Computed values

r2SCAN+rVV10 run on unsupported 6-cation-layer (010) slab cleaved from ferroelectric o-Hf₀.₅Zr₀.₅O₂ (Pca21), polar c axis, alternating Hf and Zr planes, under -3% biaxial strain, clean surfaces (remark: the same calculation in HSE06 missed its lab check; the k-mesh can miss a band edge) finished: ionisation energy from the bulk band edge (mean of both faces) = 7.95 eV
ωB97M-V/SMD//B3LYP-D4 run on the aqueous cleavage of the Si-O bond of Si(OH)3-OSiH3 (a cluster model of SiO2) by F⁻ with NH4⁺, 3 further explicit waters, etchant at 1 mol/L, its parts already together, associative path (remark: this method missed its lab check) finished: G_rel of the reactant complex (RC) at 25 °C, with the infinitely separated reactants set to zero = 8.9 kJ/mol, first transition-state free energy referenced to the reactants at infinite separation (silicon–fluorine bond formation, 25 °C) = 35.7 kJ/mol, ΔG(separated reactants → intermediate adduct) at 25 °C = 17.3 kJ/mol, Gibbs energy at 25 °C of the second transition state, where the silicon–oxygen bond breaks, referenced to infinitely separated reactants = 59.9 kJ/mol, ΔGPC relative to isolated reactants (T = 25 °C) = 31.4 kJ/mol
r2SCAN meta-GGA run on layered hexagonal phase of AlN with a lutetium cation fraction of 16.7%, constrained to stay flat, wz (0001) in-plane lattice, ε∥ = 0%, 1 SQS, Al₄₀Lu₈N₄₈ (remark: not checked against measurements) finished: a-axis length = 3.211 Å, c lattice parameter = 4.585 Å
r2SCAN-D4/SMD//B3LYP-D4 run on aqueous cleavage of the Si-O bond of Si(OH)2(O⁻)-OSiH3 (a cluster model of SiO2 in an alkali) by H3PO4, 3 additional explicit H₂O, etchant at 1 mol L⁻¹, associative reaction path (remark: this method missed its lab check) finished: G_rel of the reactant complex (RC) at 25 °C, with the infinitely separated reactants set to zero = -70.3 kJ/mol, first transition-state free energy referenced to the reactants at infinite separation (silicon–oxygen bond formation, 25 °C) = -31.4 kJ/mol, ΔG(separated reactants → intermediate adduct) at 25 °C = -30.7 kJ/mol, free-energy change from the separated reactants to the second transition state (Si–O bond scission accompanied by hydrogen transfer) at 25 °C = -6.7 kJ/mol, ΔGPC relative to isolated reactants (T = 25 °C) = -55.6 kJ/mol
r2SCAN+rVV10 on rescaled r2SCAN geometries run on NiSi (Pnma), F trapped at a vacancy of Si, F next to 3 Ni (remark: not checked against measurements) finished: vacancy trapping energy of interstitial fluorine neglecting zero-point energy (positive when trapping is favorable) = 2.53 eV, F–vacancy binding energy (relative to interstitial F, positive for attraction, with r2SCAN ZPE correction) = 2.55 eV
PBEsol ΔSCF on r2SCAN+rVV10 geometries run on a-InGaZnO₄ functionalized with OH at 6.9 groups/nm², O atom (bonded to C; accepting an H bond from O) of intact adsorbed CO2, θ = 0.86 nm⁻² (remark: its lab check passed, but had no case like this; one small patch, and a learned potential made the glass; the surface is metastable, as it has a lower form; at best metastable, as a reacted form is lower; a bond of the surface opens) finished: EB(O 1s) (adsorbate-free surface E_vac = 0, calibrated to one experimental line) = 536.18 eV, O 1s BE shift from the substrate signal = 1.54 eV
r2SCAN meta-GGA run on heavily carbon-doped InP (F-43m, 1.2×10²¹ dopant atoms/cm³ on 6.25% of the phosphorus sites), neutral dopant repeated periodically, cell clamped at the dopant-free r2SCAN+rVV10 lattice, SO coupling ignored (remark: not checked against measurements) finished: Fermi level position below the valence band maximum = 0.260 eV, Fermi level position below the conduction band minimum = 1.146 eV
LAK on r2SCAN geometries run on a-InGaZnO (In:Ga:Zn = 1:1:2), O atom (bonded to 1 In and 3 Zn; 2.66 Å from the defect) at an O vacancy holding two H (charge 0; as two H on metals; the missing O was bonded to 2 In and 2 Zn; nearest metals Zn at 1.8 Å, In at 2.2 Å, In at 2.4 Å, Zn at 3.0 Å and Ga at 3.4 Å) (remark: such values missed their lab check; a learned potential made the glass) finished: ¹⁷O quadrupole coupling constant (C_Q) = 1.15 MHz
rev-vdW-DF2 run on Ta((CH3)3CN)(N(CH3)2) adsorbed on Si-terminated TaSi2(10-12) (remark: this method missed its lab check) finished: reaction energy to form it from solid tantalum and gaseous CH₄, NH₃ and H₂ = 1.99 eV
r2SCAN meta-GGA run on a-InGaZnO (In:Ga:Zn = 5:1:3), Zn atom (bonded to 4 O; 3.95 Å from the defect) at interstitial H (charge -1; as H on metal; nearest metals In at 1.8 Å, Zn at 1.9 Å, In at 2.3 Å, Ga at 2.5 Å and Zn at 3.4 Å) (remark: such values missed their lab check; a learned potential made the glass; usually not the lowest form at this charge) finished: zinc-67 quadrupolar coupling C_Q = 16.7 MHz, asymmetry parameter of the nuclear quadrupole interaction = 0.80
B2GP-PLYP-D3(BJ)//ωB97X-D3(BJ) run on the gas-phase dissociative electron attachment e⁻ + TaH2Cl2 → TaHCl2 + H⁻ (remark: not checked against measurements) finished: minimum energy thermochemically required for the reaction at 0 K = 2.43 eV
r2SCAN meta-GGA run on MoSi₂ (#139) (remark: not checked against measurements) finished: bulk Sharvin conductance per unit area in the [100] direction at 300 K = 0.108 ×10¹⁵ S/m²
r2SCAN meta-GGA run on cubic Y₂O₃, hydrogen interstitial defect (Hᵢ), charge -1, C3 symmetry, local vibrational mode: the 2nd highest of 2 finished: harmonic vibrational frequency = 992 cm^-1, ω_harm (defect H → D) = 725 cm^-1
transition-state theory on r2SCAN+rVV10 run on H-covered Si(100)-(2×1) at 1 ML (one H per dimer atom), reaction Si-H* + Ti(NMe2)4 → Si-Ti(NMe2)3* + HNMe2 (ligand exchange on a hydrogen-ended surface), 1.18 nm² surface cell (remark: not checked against measurements; a lower path may exist) finished: log10 of the rate constant in s⁻¹ from the adsorbed state at 100 °C = 5.1, log10 of the rate constant in s⁻¹ from the adsorbed state at 200 °C = 6.8, log10 of the rate constant in s⁻¹ from the adsorbed state at 300 °C = 7.8, log10 of the rate constant in s⁻¹ from the adsorbed state at 400 °C = 8.6
rev-vdW-DF2//r2SCAN+rVV10 run on AlMe2Cl adsorbed on AlN(0001), with three F for every four top Al atoms, 1.00 intact molecules per nm² (remark: not checked against measurements; the slab has an unscreened polarization field; at best metastable, as a reacted form is lower in r2SCAN+rVV10; a bond of the surface opens) finished: adsorption energy referenced to half a gas-phase [AlMe2Cl]2 molecule = -2.17 eV
PBEsol on HSE06 geometries run on sinoite (Si₂N₂O), iron incorporated on the silicon sublattice (Fe_Si), charge +1, spin 3/2, about C1 symmetry, nucleus: O with 1 Si at 1.64 Å and 1 Fe at 1.74 Å, 1.74 Å from the atom with the most spin (remark: the ground state is unsure) finished: isotropic ¹⁷O HFCC = -9.54 MHz, ¹⁷O dipolar hyperfine coupling T (A∥ = a_iso + 2T) = -5.97 MHz, CQ(¹⁷O) = -3.69 MHz, local spin population from Voronoi analysis = 0.162 electrons